Simulation summary

According to SevenNet-l3i5 (machine-learned potential), rhombohedral SnGeSe2 [R-3m, rhombohedral] has a mean atomic volume of 25.4 Å^3/atom.